Simulation summary

LDA gives Zr2PdCu [P4/mmm] (-1% uniaxial strain along [110]) a calculated band gap of 0.0 eV.